First-principles data

aqueous-phase [Ru(C6H5O2)(H2O)4]2+, octahedral, doublet, ligand bound by 1 phenolic O and 1 phenolic OH, protonated at coordinated phenolic O; ligand, in any protonation state: catecholate
functional: B3LYP-D4/C-PCM with no outer waters
largest harmonic vibrational wave number ν̃: 3797 cm⁻¹

[Au(C3H3O4)(OH)]- in aqueous media, linear, singlet, ligand bound by 1 carboxyl O, protonated at carboxyl O; ligand, in any protonation state: malonate
functional: B3LYP-D4/C-PCM with no outer waters
largest harmonic vibrational wave number ν̃: 3784 cm⁻¹

[TiCl4(H2O)2] species in an aqueous medium, six-coordinate octahedral, total spin 0
functional: B3LYP-D4/C-PCM with no outer waters
largest harmonic vibrational wave number ν̃: 3808 cm⁻¹

Fe(NH2OH)3(H2O)3³⁺ (aq), octahedral, sextet, ligand bound by 3 O on N, protonated at amine N ×3; ligand, in any protonation state: hydroxylamine
functional: B3LYP-D4/C-PCM with no outer waters
largest harmonic vibrational wave number ν̃: 3809 cm⁻¹

[BiF2(H2O)5]+ in water, distorted pentagonal bipyramidal, singlet
functional: B3LYP-D4/C-PCM with no outer waters
largest harmonic vibrational wave number ν̃: 3835 cm⁻¹

aqueous [AuCl2(H2O)2]⁺, square planar, singlet
functional: B3LYP-D4/C-PCM with no outer waters
largest harmonic vibrational wave number ν̃: 3729 cm⁻¹

[AuCl4]- in aqueous media, S = 0 state in square-planar geometry
functional: B3LYP-D4/C-PCM with no outer waters
largest harmonic vibrational wave number ν̃: 330 cm⁻¹

[Cu(C3H4N2)(OH)(H2O)3]+ in water, square pyramidal, doublet, ligand bound by 1 ring N, protonated at ring N; ligand, in any protonation state: pyrazole
functional: B3LYP-D4/C-PCM with no outer waters
largest harmonic vibrational wave number ν̃: 3838 cm⁻¹

Ga(C2H3N3)2(H2O)4³⁺ (aq), octahedral, singlet, ligand bound by 2 ring N, protonated at ring N ×2; ligand, in any protonation state: 1,2,4-triazole
functional: B3LYP-D4/C-PCM with no outer waters
largest harmonic vibrational wave number ν̃: 3784 cm⁻¹

C3H7NO3(aq), singlet, protonated at alcohol O and amine N; ligand, in any protonation state: L-serinate
functional: B3LYP-D4/C-PCM with no outer waters
largest harmonic vibrational wave number ν̃: 3775 cm⁻¹

Ga(NH3)3(H2O)3³⁺ (aq), six-coordinate octahedral, total spin 0
functional: B3LYP-D4/C-PCM with no outer waters
largest harmonic vibrational wave number ν̃: 3793 cm⁻¹

aqueous [Pd(C2H3O2)(H2O)3]⁺, square planar, singlet, ligand bound by 1 carboxyl O; ligand, in any protonation state: acetate
functional: B3LYP-D4/C-PCM with no outer waters
largest harmonic vibrational wave number ν̃: 3779 cm⁻¹

aqueous C2H5O2⁻ ion, singlet, protonated at alcohol O; ligand, in any protonation state: ethylene glycol
functional: B3LYP-D4/C-PCM with no outer waters
largest harmonic vibrational wave number ν̃: 3540 cm⁻¹

CrF4²⁻ (aq), square planar, quintet
functional: B3LYP-D4/C-PCM with no outer waters
largest harmonic vibrational wave number ν̃: 455 cm⁻¹

Ga(NH2OH)(H2O)5³⁺ (aq), octahedral, singlet, ligand bound by 1 O on N, protonated at amine N; ligand, in any protonation state: hydroxylamine
functional: B3LYP-D4/C-PCM with no outer waters
largest harmonic vibrational wave number ν̃: 3785 cm⁻¹

[Sn(C3H2O4)(H2O)2] species in an aqueous medium, distorted seesaw, singlet, ligand bound by 2 carboxyl O; ligand, in any protonation state: malonate
functional: B3LYP-D4/C-PCM with no outer waters
largest harmonic vibrational wave number ν̃: 3836 cm⁻¹